First-principles data

Within r²SCAN, Ni_Nb in tetragonal niobium trialuminide (No. 139) (D022 structure) (remark: not checked against measurements) is found to have a ΔEf relative to the most stable Ni site (Al-rich limit set by E_f = 0 for a native defect) of 0.00 eV, a ΔEf relative to the most stable Ni site (Nb-rich limit set by E_f = 0 for a native defect) of 2.44 eV and a formation energy above that of the most favorable Ni site, for chemical potentials at the middle of their allowed range of 0.25 eV. acid hydrolysis of the Si–N bond in the SiCN cluster model Si(OH)3-NHCH3 by aqueous H3O⁺ (3 further explicit waters, etchant at 1 mol/L, an alternative to the lowest path found, associative path) was studied in r²SCAN-D4/SMD//B3LYP-D4 (remark: this method missed its lab check; ωB97M-V's Si-N barriers are far below those from measured etch rates), where its free energy of activation ΔG_act (25 °C, max. rise from reactants or any prior minimum) equals 34.5 kJ/mol. the elementary step CH3CHC(O)CHCCHC* + O* → CH2CHC(O)CHCCHC* + OH* on Ru(0001) was studied in harmonic transition-state theory on RPBE//rev-vdW-DF2, where its log₁₀(k1/s⁻¹), forward step, per site with θ = 1 for each adsorbed reactant, T = 200 °C equals -1.2, its log₁₀(k1/s⁻¹), forward step, per site with θ = 1 for each adsorbed reactant, T = 300 °C equals 1.3, its log₁₀(k1/s⁻¹), forward step, per site with θ = 1 for each adsorbed reactant, T = 400 °C equals 3.0 and its log₁₀(k_−1/s⁻¹), reverse step, per site with θ = 1 for each reacting adsorbate, T = 300 °C equals 3.6. the surface reaction RhCl3* → RhCl2* + Cl* on the Si-terminated MnP-type RhSi(011) surface (axes b < a < c) was studied in harmonic transition-state theory on r²SCAN+rVV10//rev-vdW-DF2 (remark: the same calculation in rev-vdW-DF2 missed its lab check on barriers; the barrier may be too low, as DFT didn't follow the whole path; it probably has a faster way to split), where its decadic logarithm of the forward rate coefficient in s⁻¹ at 200 °C equals 8.0, its decadic logarithm of the forward rate coefficient in s⁻¹ at 300 °C equals 8.9, its decadic logarithm of the forward rate coefficient in s⁻¹ at 400 °C equals 9.5, its log₁₀(k_−1/s⁻¹), reverse step, per site with θ = 1 for each reacting adsorbate, T = 300 °C equals 1.0 and its log10 of the reactive sticking coefficient at 300 °C equals 0.0. Within HSE06 on r²SCAN+rVV10 geometries, polar o-Hf0.5Zr0.5O2 with 6.25% of the cations replaced by Ge (stress-free, one quasi-random Hf15Zr15Ge2O64 cell) (remark: not checked against measurements) is found to have a calculated Eg (counting any defect levels) of 5.55 eV. A C atom (bonded to O and Mo, and to 2 Ru and Al of the surface; one of 2 alike) of intact adsorbed Mo(CO)6 on clean RuAl(110) (coverage 1.00 per nm²) was studied in r²SCAN+rVV10 (remark: at best metastable, as a reacted form is lower), where its bond length d(C-O) equals 1.23 Å, its bond length d(C-Mo) equals 2.17 Å, its minimum C–Ru bond distance to the substrate equals 2.17 Å, its longest C–Ru bond length to the surface equals 2.39 Å, its C–Al(surf) bond length equals 2.26 Å and its z − z(top heavy atom of the adsorbate-free surface) equals 1.7 Å. Within scalar-relativistic Hartree-Fock, an isolated pair of neutral Ar and Y atoms (lowest electronic state found, relative to the separate atoms) (remark: not checked against measurements) is found to have a pair interaction energy at an interatomic distance of 1.2 Å of 69.56 eV, a pair interaction energy at an interatomic distance of 1.3 Å of 49.43 eV, a pair interaction energy at an interatomic distance of 1.4 Å of 35.34 eV, a pair interaction energy at an interatomic distance of 1.5 Å of 25.41 eV, a pair interaction energy at an interatomic distance of 1.6 Å of 18.27 eV and a pair interaction energy at an interatomic distance of 1.8 Å of 9.361 eV. NH3 adlayer on the Ni-terminated δ-Ni2Si(100) surface (lattice parameters b < a < c) (1.05 nm² cell) was studied in rev-vdW-DF2, where its work function Φ at 1.0 nm⁻² equals 3.91 eV, its average Bader charge per adsorbate at a coverage of 1.0 nm⁻² equals 0.14 e, its work function Φ at 1.9 nm⁻² equals 3.06 eV, its average Bader charge per adsorbate at a coverage of 1.9 nm⁻² equals 0.12 e, its work function Φ at 2.9 nm⁻² equals 2.52 eV and its average Bader charge per adsorbate at a coverage of 2.9 nm⁻² equals 0.09 e. Within DLPNO-CCSD(T)/CBS//B3LYP-D4 plus ωB97M-V/SMD solvation with no outer waters and a literature proton hydration energy, the aqueous equilibrium C4H16N3³⁺ ⇌ C4H15N3²⁺ + H⁺ (ligand, in any protonation state: diethylenetriamine) (remark: the same calculation in ωB97M-V/SMD missed its lab check; the method's mean absolute error on like measurements is 3.2 log units) is found to have an acid ionization constant (pK_a) at 25 °C of 2.3. Within binary-encounter-Bethe (BEB) theory on Hartree-Fock orbitals with an ωB97M-V threshold, gaseous HfH2F2 (name: difluorodihydridohafnium) (remark: not checked against measurements; Hartree-Fock's electronic state may differ from DFT's) is found to have a ⟨σ_ion v⟩ for Maxwellian electrons at kT_e = 2 eV of 8.5e-17 m³/s, a ⟨σ_ion v⟩ for Maxwellian electrons at kT_e = 3 eV of 8.5e-16 m³/s, a ⟨σ_ion v⟩ for Maxwellian electrons at kT_e = 5 eV of 6.5e-15 m³/s and a ⟨σ_ion v⟩ for Maxwellian electrons at kT_e = 10 eV of 3.8e-14 m³/s. Within B3LYP-D4/C-PCM with no outer waters, aqueous C2H6O2 (singlet, protonated at alcohol O ×2; ligand, in any protonation state: ethylene glycol) is found to have a r(O–H) for the most positive H of 0.970 Å and a zero point energy EZP of 222.2 kJ/mol. Within HSE06 on r²SCAN geometries, an O atom (bonded to 3 In and 1 Zn; 3.54 Å from the defect) at interstitial H (charge +1; as a hydroxyl; nearest metals In at 2.5 Å, In at 2.6 Å, In at 2.9 Å, In at 3.2 Å and Zn at 3.2 Å) in amorphous In-Zn oxide (In:Zn = 1:1) (remark: such values missed their lab check; a learned potential made the glass; includes a lasting rearrangement of the glass; the sign means little, as η is near 1) is found to have a ¹⁷O C_Q of -2.00 MHz.